CoCuNi (space group P4mm), (110) face, t_film = 6.9 Å by DFT-LDA → computed band gap 0.00 eV
Ta2Zr (space group P6_3/mmc), (10-10) face, t_film = 4.8 Å by DFT-LDA → computed band gap 0.00 eV